{"compound": "Ta-Ir-Al compound Ta₂IrAl₃", "space_group": "#194", "method": "vdW-DF3-opt2", "density of electronic states g(E) within roughly 0.4 eV on either side of the Fermi level [states/eV per atom]": 0.547}
{"compound": "Al4 As1 Ga1 Sb4", "space_group": "#44", "system": "(100) facet, 4.3-Å-thick slab", "method": "HSEsol", "calculated Eg (direct) [eV]": 2.092}
{"compound": "lanthanum platinum aluminum silicide LaPtAlSi₂", "space_group": "#107", "system": "(100) facet, 8.7-Å-thick slab", "method": "HISS", "calculated VBM–CBM gap [eV]": 0.00}
{"compound": "zirconium tin telluride ZrSnTe₄", "space_group": "#10", "system": "two-dimensional structure, 1-layer", "method": "HISS", "vacuum work function [eV]": 5.68}
{"compound": "Ti-Au compound TiAu₄", "space_group": "#87", "system": "(101) facet, 6.7-Å-thick slab", "method": "SOGGA", "calculated VBM–CBM gap [eV]": 0.00}
{"compound": "Ti-Ta-Ru-Al compound TiTa₂Ru₆Al₃", "space_group": "#164", "system": "W_Ta center, 25% W doping", "method": "HSE06", "density of electronic states g(E) within roughly 0.4 eV on either side of the Fermi level [states/eV per atom]": 0.230}
{"compound": "strontium zirconium aluminum oxide Sr₂ZrAlO₆", "space_group": "#139", "system": "S_O center, 1 in every 18 substituted", "method": "r²SCAN", "density of electronic states g(E) within roughly 0.4 eV on either side of the Fermi level [states/eV per atom]": 0.477}
{"compound": "Mg-In compound Mg₂In₇", "space_group": "#162", "method": "r2SCAN+SOC", "remark": "doubtful: the k-mesh, or the interpolation on it, may be too coarse", "density of electronic states g(E) within roughly 0.2 eV on either side of the Fermi level [states/eV per atom]": 0.263}
{"compound": "orthorhombic thallium monobromide", "method": "r2SCAN+rVV10", "E_form [eV/atom]": -1.10, "measured": "TlBr (Pm-3m): formation enthalpy -173 kJ/mol (298 K)"}
{"compound": "triiron boride", "space_group": "#62", "system": "(010) facet, 6.5-Å-thick slab", "method": "HSE12s", "calculated VBM–CBM gap [eV]": 0.00}
{"compound": "LaNiGeN", "space_group": "P4/nmm", "system": "(100) surface, 7.6 Å film", "method": "GGA-PBEsol", "vacuum work function [eV]": 2.95}
{"compound": "sapphire (aluminum(III) oxide)", "system": "Cu_Al center, 1 in every 16 substituted", "method": "M05-2X", "remark": "doubtful", "calculated largest gap near EF [eV]": 6.637, "measured": "undoped Al2O3 (hR10, R-3c): band gap 8.7 eV (ceramic, >99% purity)"}